Simulation summary

tetragonal P4mm KNbO<sub>3</sub>(001) ferroelectric capacitor with Rh(001) electrodes under short-circuit boundary conditions, 17 cation planes thick, ending in KO, fcc Rh strained to fit the film, abrupt single-domain model, at the interface that the polarization points toward by r2SCAN+rVV10 (remark: not checked against measurements) => distance from the film's outermost cations to the electrode's first plane 2.56 Å, buckling of the electrode's first plane 0.31 Å, Bader charge of the nearer half of the electrode 0.65 e/nm², mean Bader charge of the film's outermost O -1.13 e, greatest height of the film's O beyond its outermost cations 0.22 Å
orthorhombic (Pca2_1) Hf<sub>0.5</sub>Zr<sub>0.5</sub>O<sub>2</sub>(111) ferroelectric capacitor with Ru(0001) electrodes at zero bias, 6 cation planes thick, ordered alloy, hcp Ru strained to fit the film, abrupt single-domain model, polarization counted from cubic fluorite, with Ta in place of all the outermost cations and 1/2 O added for each outermost cation at its top interface, polarized toward the top interface, at the interface that the polarization points toward by r2SCAN+rVV10 (remark: not checked against measurements; the film became distorted at an interface; the film reconstructed here) => distance from the film's outermost cations to the electrode's first plane 3.00 Å, buckling of the electrode's first plane 0.08 Å, Bader charge of the nearer half of the electrode 1.37 e/nm², mean Bader charge of the film's outermost O -1.17 e, greatest height of the film's O beyond its outermost cations 0.94 Å
orthorhombic (Pca2_1) Hf<sub>0.5</sub>Zr<sub>0.5</sub>O<sub>2</sub>(001) ferroelectric capacitor with W(110) electrodes at zero bias, 8 cation planes thick, ordered alloy, bcc W strained to fit the film, abrupt single-domain model, polarization counted from cubic fluorite, with Nb in place of all the outermost cations and 1/2 O added for each outermost cation at its top interface, polarized away from the top interface, at the interface that the polarization points away from by r2SCAN+rVV10 (remark: not checked against measurements) => distance from the film's outermost cations to the electrode's first plane 2.78 Å, buckling of the electrode's first plane 0.32 Å, Bader charge of the nearer half of the electrode 6.02 e/nm², mean Bader charge of the film's outermost O -1.17 e, greatest height of the film's O beyond its outermost cations 1.48 Å
(001)-oriented ferroelectric PbTiO<sub>3</sub> film (P4mm) sandwiched between short-circuited TiN(001) electrodes, 16 cation planes thick, ending in TiO2 below and PbO above, rock-salt TiN strained to fit the film, abrupt single-domain model, polarized toward the top interface, at the interface that the polarization points toward by r2SCAN+rVV10 (remark: not checked against measurements; the electrode is strained by up to 8.1%) => distance from the film's outermost cations to the electrode's first plane 2.74 Å, buckling of the electrode's first plane 0.38 Å, Bader charge of the nearer half of the electrode -0.78 e/nm², mean Bader charge of the film's outermost O -1.20 e, greatest height of the film's O beyond its outermost cations -0.19 Å
short-circuited capacitor of tetragonal P4mm BaTiO<sub>3</sub>(001) with Rh-terminated RhAl(001) electrodes, 16 cation planes thick, ending in TiO2 below and BaO above, CsCl-type RhAl strained to fit the film, abrupt single-domain model, polarized toward the top interface, at the interface that the polarization points toward by r2SCAN+rVV10 (remark: not checked against measurements; the electrode is strained by up to 5.7%) => distance from the film's outermost cations to the electrode's first plane 3.02 Å, buckling of the electrode's first plane 0.06 Å, Bader charge of the nearer half of the electrode -1.95 e/nm², mean Bader charge of the film's outermost O -1.23 e, greatest height of the film's O beyond its outermost cations -0.14 Å
tetragonal P4mm PbTiO<sub>3</sub>(001) ferroelectric capacitor with Pt(001) electrodes under short-circuit boundary conditions, 17 cation planes thick, ending in PbO, fcc Pt strained to fit the film, abrupt single-domain model, at the interface that the polarization points away from by r2SCAN+rVV10 (remark: not checked against measurements) => distance from the film's outermost cations to the electrode's first plane 2.60 Å, buckling of the electrode's first plane 0.30 Å, Bader charge of the nearer half of the electrode 0.87 e/nm², mean Bader charge of the film's outermost O -1.06 e, greatest height of the film's O beyond its outermost cations 0.47 Å
short-circuited metal-ferroelectric-metal stack of orthorhombic Pca2_1 ZrO<sub>2</sub>(001) with LaO-terminated LaNiO<sub>3</sub>(001) on both sides, 8 cation planes thick, cubic perovskite LaNiO3 strained to fit the film, abrupt single-domain model, polarization counted from cubic fluorite, at the interface that the polarization points away from by r2SCAN+rVV10 (remark: not checked against measurements; the electrode is strained by up to 5.7%; an electrode reconstructed) => distance from the film's outermost cations to the electrode's first plane 2.74 Å, buckling of the electrode's first plane 0.95 Å, Bader charge of the nearer half of the electrode 2.29 e/nm², mean Bader charge of the film's outermost O -1.32 e, greatest height of the film's O beyond its outermost cations 1.20 Å
shorted SrRuO<sub>3</sub>(001)/BaTiO<sub>3</sub>(001)/SrRuO<sub>3</sub>(001) MFM stack (tetragonal P4mm ferroelectric, RuO<sub>2</sub> electrode termination), 17 cation planes thick, ending in BaO, cubic perovskite SrRuO3 strained to fit the film, abrupt single-domain model, with La in place of all the outermost cations at its top interface, polarized away from the top interface, reached by spontaneous reversal from the opposite polarity, at the interface that the polarization points away from by r2SCAN+rVV10 (remark: not checked against measurements) => distance from the film's outermost cations to the electrode's first plane 1.77 Å, buckling of the electrode's first plane 0.20 Å, Bader charge of the nearer half of the electrode -3.67 e/nm², mean Bader charge of the film's outermost O -1.21 e, greatest height of the film's O beyond its outermost cations -0.09 Å
a shorted capacitor of wurtzite AlN (0001) between O-ended IrO2(100) electrodes, 8 cation planes thick, rutile IrO2 strained to fit the film, single domain, at the interface that the polarization points toward by r2SCAN+rVV10 (remark: not checked against measurements; an electrode reconstructed; an interface reacted) => distance from the film's outermost cations to the electrode's first plane 1.16 Å, buckling of the electrode's first plane 2.51 Å, Bader charge of the nearer half of the electrode -8.35 e/nm², mean Bader charge of the film's outermost N -2.23 e, greatest height of the film's N beyond its outermost cations 1.55 Å
(001)-oriented ferroelectric KNbO<sub>3</sub> film (P4mm) sandwiched between short-circuited TiC(001) electrodes, 17 cation planes thick, ending in KO, rock-salt TiC strained to fit the film, abrupt single-domain model, at the interface that the polarization points toward by r2SCAN+rVV10 (remark: not checked against measurements; the electrode is strained by up to 8.1%) => distance from the film's outermost cations to the electrode's first plane 2.61 Å, buckling of the electrode's first plane 1.02 Å, Bader charge of the nearer half of the electrode 1.77 e/nm², mean Bader charge of the film's outermost O -1.25 e, greatest height of the film's O beyond its outermost cations 0.14 Å
capacitor at V = 0 (film: wurtzite ZnO (0001), both electrodes: TaN (111) with Ta termination), 8 cation planes thick, rock-salt TaN strained to fit the film, single domain, at the interface that the polarization points toward by r2SCAN+rVV10 (remark: not checked against measurements; an interface reacted; the film reconstructed here) => distance from the film's outermost cations to the electrode's first plane 3.18 Å, buckling of the electrode's first plane 0.00 Å, Bader charge of the nearer half of the electrode 12.14 e/nm², mean Bader charge of the film's outermost O -1.35 e, greatest height of the film's O beyond its outermost cations 2.05 Å
a shorted capacitor of polar (Pca21) ZrO2 (111) between N-ended MoN(0001) electrodes, 6 cation planes thick, NiAs-type MoN strained to fit the film, abrupt single-domain model, polarization counted from cubic fluorite, at the interface that the polarization points toward by r2SCAN+rVV10 (remark: not checked against measurements; an electrode reconstructed; the film became distorted at an interface) => distance from the film's outermost cations to the electrode's first plane 2.18 Å, buckling of the electrode's first plane 0.16 Å, Bader charge of the nearer half of the electrode -3.34 e/nm², mean Bader charge of the film's outermost O -1.07 e, greatest height of the film's O beyond its outermost cations 0.92 Å
short-circuited capacitor of tetragonal P4mm BaTiO<sub>3</sub>(001) with Ir-terminated IrAl(001) electrodes, 17 cation planes thick, ending in TiO2, CsCl-type IrAl strained to fit the film, abrupt single-domain model, at the interface that the polarization points away from by r2SCAN+rVV10 (remark: not checked against measurements; the electrode is strained by up to 6.2%) => distance from the film's outermost cations to the electrode's first plane 2.12 Å, buckling of the electrode's first plane 0.00 Å, Bader charge of the nearer half of the electrode 0.82 e/nm², mean Bader charge of the film's outermost O -1.17 e, greatest height of the film's O beyond its outermost cations 0.04 Å
short-circuited capacitor of tetragonal P4mm BaTiO<sub>3</sub>(001) with Ni-terminated NiAl(001) electrodes, 17 cation planes thick, ending in TiO2, CsCl-type NiAl strained to fit the film, abrupt single-domain model, at the interface that the polarization points away from by r2SCAN+rVV10 (remark: not checked against measurements) => distance from the film's outermost cations to the electrode's first plane 2.00 Å, buckling of the electrode's first plane 0.00 Å, Bader charge of the nearer half of the electrode 1.56 e/nm², mean Bader charge of the film's outermost O -1.22 e, greatest height of the film's O beyond its outermost cations 0.11 Å
shorted MIM capacitor with a wurtzite AlN(0001) dielectric and Mo(110) electrodes, 10 cation planes thick, bcc Mo strained to fit the film, abrupt single-domain model, at the interface that the polarization points toward by r2SCAN+rVV10 (remark: not checked against measurements) => distance from the film's outermost cations to the electrode's first plane 2.59 Å, buckling of the electrode's first plane 0.13 Å, Bader charge of the nearer half of the electrode -4.03 e/nm², mean Bader charge of the film's outermost N -2.39 e, greatest height of the film's N beyond its outermost cations -0.61 Å
tetragonal P4mm BaTiO<sub>3</sub>(001) ferroelectric capacitor with Al(001) electrodes under short-circuit boundary conditions, 17 cation planes thick, ending in TiO2, fcc Al strained to fit the film, abrupt single-domain model, at the interface that the polarization points away from by r2SCAN+rVV10 (remark: not checked against measurements) => distance from the film's outermost cations to the electrode's first plane 2.11 Å, buckling of the electrode's first plane 0.00 Å, Bader charge of the nearer half of the electrode 6.35 e/nm², mean Bader charge of the film's outermost O -1.47 e, greatest height of the film's O beyond its outermost cations 0.24 Å
short-circuited CoSi<sub>2</sub>(110)/wurtzite AlN(0001)/CoSi<sub>2</sub>(110) capacitor, 8 cation planes thick, fluorite-type CoSi2 strained to fit the film, abrupt single-domain model, at the interface that the polarization points toward by r2SCAN+rVV10 (remark: not checked against measurements) => distance from the film's outermost cations to the electrode's first plane 2.39 Å, buckling of the electrode's first plane 0.20 Å, Bader charge of the nearer half of the electrode -5.86 e/nm², mean Bader charge of the film's outermost N -2.40 e, greatest height of the film's N beyond its outermost cations -0.58 Å
a shorted capacitor of polar (Pca21) ZrO2 (001) between Si-ended CoSi2(001) electrodes, 8 cation planes thick, fluorite-type CoSi2 strained to fit the film, abrupt single-domain model, polarization counted from cubic fluorite, at the interface that the polarization points away from by r2SCAN+rVV10 (remark: not checked against measurements) => distance from the film's outermost cations to the electrode's first plane 2.86 Å, buckling of the electrode's first plane 0.09 Å, Bader charge of the nearer half of the electrode 4.20 e/nm², mean Bader charge of the film's outermost O -1.51 e, greatest height of the film's O beyond its outermost cations 1.23 Å
short-circuited WN(0001)/Pca2_1-HfO<sub>2</sub>(111)/WN(0001) heterostructure with each electrode terminated by its W plane, 6 cation planes thick, NiAs-type WN strained to fit the film, abrupt single-domain model, polarization counted from cubic fluorite, at the interface that the polarization points toward by r2SCAN+rVV10 (remark: not checked against measurements; the electrode is strained by up to 5.0%) => distance from the film's outermost cations to the electrode's first plane 2.78 Å, buckling of the electrode's first plane 0.17 Å, Bader charge of the nearer half of the electrode 0.03 e/nm², mean Bader charge of the film's outermost O -1.29 e, greatest height of the film's O beyond its outermost cations 1.16 Å
tetragonal P4mm BaTiO<sub>3</sub>(001) ferroelectric capacitor with Ag(001) electrodes under short-circuit boundary conditions, 16 cation planes thick, ending in TiO2 below and BaO above, fcc Ag strained to fit the film, abrupt single-domain model, polarized toward the top interface, reached by spontaneous reversal from the opposite polarity, at the interface that the polarization points away from by r2SCAN+rVV10 (remark: not checked against measurements) => distance from the film's outermost cations to the electrode's first plane 2.50 Å, buckling of the electrode's first plane 0.00 Å, Bader charge of the nearer half of the electrode 1.28 e/nm², mean Bader charge of the film's outermost O -1.23 e, greatest height of the film's O beyond its outermost cations 0.17 Å
shorted MIM capacitor with a wurtzite Al<sub>0.67</sub>Sc<sub>0.33</sub>N(0001) dielectric and W(110) electrodes, 6 cation planes thick, ordered alloy with zigzag chains of the rarer cation, bcc W strained to fit the film, abrupt single-domain model, at the interface that the polarization points toward by r2SCAN+rVV10 (remark: not checked against measurements) => distance from the film's outermost cations to the electrode's first plane 2.61 Å, buckling of the electrode's first plane 0.37 Å, Bader charge of the nearer half of the electrode -3.78 e/nm², mean Bader charge of the film's outermost N -2.21 e, greatest height of the film's N beyond its outermost cations -0.32 Å
a shorted capacitor of wurtzite Al0.75Sc0.25N (0001) between Ti-ended TiB2(0001) electrodes, 8 cation planes thick, ordered alloy with zigzag chains of the rarer cation, AlB2-type TiB2 strained to fit the film, abrupt single-domain model, at the interface that the polarization points away from by r2SCAN+rVV10 (remark: not checked against measurements; the electrode is strained by up to 6.8%) => distance from the film's outermost cations to the electrode's first plane 2.55 Å, buckling of the electrode's first plane 0.03 Å, Bader charge of the nearer half of the electrode 4.71 e/nm², mean Bader charge of the film's outermost N -2.15 e, greatest height of the film's N beyond its outermost cations 0.59 Å
capacitor at V = 0 (film: wurtzite GaN (0001), both electrodes: NbN (111) with N termination), 8 cation planes thick, rock-salt NbN strained to fit the film, abrupt single-domain model, at the interface that the polarization points toward by r2SCAN+rVV10 (remark: not checked against measurements) => distance from the film's outermost cations to the electrode's first plane 1.94 Å, buckling of the electrode's first plane 0.00 Å, Bader charge of the nearer half of the electrode -4.27 e/nm², mean Bader charge of the film's outermost N -1.61 e, greatest height of the film's N beyond its outermost cations -0.63 Å
a shorted capacitor of wurtzite AlN (0001) between SrO-ended SrIrO3(001) electrodes, 8 cation planes thick, cubic perovskite SrIrO3 strained to fit the film, abrupt single-domain model, at the interface that the polarization points toward by r2SCAN+rVV10 (remark: not checked against measurements; an electrode reconstructed) => distance from the film's outermost cations to the electrode's first plane 2.64 Å, buckling of the electrode's first plane 2.12 Å, Bader charge of the nearer half of the electrode -6.13 e/nm², mean Bader charge of the film's outermost N -2.39 e, greatest height of the film's N beyond its outermost cations -0.34 Å
a shorted capacitor of wurtzite GaN (0001) between Cu(111) electrodes, 8 cation planes thick, fcc Cu strained to fit the film, abrupt single-domain model, at the interface that the polarization points toward by r2SCAN+rVV10 (remark: not checked against measurements) => distance from the film's outermost cations to the electrode's first plane 2.28 Å, buckling of the electrode's first plane 0.31 Å, Bader charge of the nearer half of the electrode -1.65 e/nm², mean Bader charge of the film's outermost N -1.57 e, greatest height of the film's N beyond its outermost cations -0.68 Å
t-Hf<sub>0.5</sub>Zr<sub>0.5</sub>O<sub>2</sub>(100) (space group P42/nmc) between Ti-terminated TiN(111) electrodes in short circuit, 8 cation planes thick, ordered alloy, clamped to the polar phase's lattice, pseudocubic indices, fourfold axis in the plane along the polar phase's long axis, rock-salt TiN strained to fit the film, abrupt single-domain model, at the narrower of its two interfaces by r2SCAN+rVV10 (remark: not checked against measurements) => distance from the film's outermost cations to the electrode's first plane 2.64 Å, buckling of the electrode's first plane 0.18 Å, Bader charge of the nearer half of the electrode 5.77 e/nm², mean Bader charge of the film's outermost O -1.41 e, greatest height of the film's O beyond its outermost cations 1.53 Å
short-circuited SrIrO<sub>3</sub>(001)/wurtzite Al<sub>0.67</sub>Sc<sub>0.33</sub>N(0001)/SrIrO<sub>3</sub>(001) capacitor with SrO-terminated electrodes, 8 cation planes thick, ordered alloy with zigzag chains of the rarer cation, cubic perovskite SrIrO3 strained to fit the film, single domain, polarity named as it started, at the interface that the polarization points toward by r2SCAN+rVV10 (remark: not checked against measurements; the electrode is strained by up to 5.1%; the film didn't stay uniform, so its phase and any polarization are only the starting ones; an electrode reconstructed; an interface reacted) => distance from the film's outermost cations to the electrode's first plane 2.43 Å, buckling of the electrode's first plane 1.02 Å, Bader charge of the nearer half of the electrode -3.45 e/nm², mean Bader charge of the film's outermost N -2.22 e, greatest height of the film's N beyond its outermost cations 0.04 Å
a shorted capacitor of polar (Pca21) Hf0.5Zr0.5O2 (001) between Al(110) electrodes, 8 cation planes thick, ordered alloy, fcc Al strained to fit the film, abrupt single-domain model, polarization counted from cubic fluorite, at the interface that the polarization points toward by r2SCAN+rVV10 (remark: not checked against measurements; the electrode is strained by up to 6.9%; an electrode reconstructed) => distance from the film's outermost cations to the electrode's first plane 2.15 Å, buckling of the electrode's first plane 1.33 Å, Bader charge of the nearer half of the electrode 2.76 e/nm², mean Bader charge of the film's outermost O -1.52 e, greatest height of the film's O beyond its outermost cations 1.32 Å
capacitor at V = 0 (film: wurtzite Al<sub>0.75</sub>Y<sub>0.25</sub>N (0001), both electrodes: NiSi<sub>2</sub> (111) with Si termination), 8 cation planes thick, ordered alloy with zigzag chains of the rarer cation, fluorite-type NiSi2 strained to fit the film, abrupt single-domain model, at the interface that the polarization points away from by r2SCAN+rVV10 (remark: not checked against measurements) => distance from the film's outermost cations to the electrode's first plane 2.44 Å, buckling of the electrode's first plane 0.09 Å, Bader charge of the nearer half of the electrode 4.72 e/nm², mean Bader charge of the film's outermost N -2.24 e, greatest height of the film's N beyond its outermost cations 0.82 Å
a shorted capacitor of wurtzite Al0.67Sc0.33N (0001) between Ti-ended TiN(111) electrodes, 8 cation planes thick, ordered alloy with zigzag chains of the rarer cation, rock-salt TiN strained to fit the film, abrupt single-domain model, with 2/3 N added for each outermost cation at its top interface, polarized toward the top interface, at the interface that the polarization points toward by r2SCAN+rVV10 (remark: not checked against measurements; the electrode is strained by up to 5.6%) => distance from the film's outermost cations to the electrode's first plane 2.96 Å, buckling of the electrode's first plane 0.17 Å, Bader charge of the nearer half of the electrode 7.73 e/nm², mean Bader charge of the film's outermost N -2.04 e, greatest height of the film's N beyond its outermost cations 1.78 Å
ferroelectric orthorhombic (Pca2_1) Hf<sub>0.5</sub>Zr<sub>0.5</sub>O<sub>2</sub>(001) sandwiched between short-circuited Ni(001) electrodes, 8 cation planes thick, ordered alloy, fcc Ni strained to fit the film, abrupt single-domain model, polarization counted from cubic fluorite, at the interface that the polarization points toward by r2SCAN+rVV10 (remark: not checked against measurements) => distance from the film's outermost cations to the electrode's first plane 2.28 Å, buckling of the electrode's first plane 0.48 Å, Bader charge of the nearer half of the electrode -1.23 e/nm², mean magnetic moment in the electrode's first plane 0.63 μB, mean Bader charge of the film's outermost O -1.26 e, greatest height of the film's O beyond its outermost cations 0.57 Å
shorted capacitor of polar (Pca21) Hf0.5Zr0.5O2 (001) on Ti-ended TiN(111) and under W(110), 8 cation planes thick, ordered alloy, rock-salt TiN and bcc W strained to fit the film, abrupt single-domain model, polarization counted from cubic fluorite, polarized away from the top interface, at the interface that the polarization points away from by r2SCAN+rVV10 (remark: not checked against measurements; the film became distorted at an interface) => distance from the film's outermost cations to the electrode's first plane 2.76 Å, buckling of the electrode's first plane 0.22 Å, Bader charge of the nearer half of the electrode 2.92 e/nm², mean Bader charge of the film's outermost O -1.26 e, greatest height of the film's O beyond its outermost cations 1.44 Å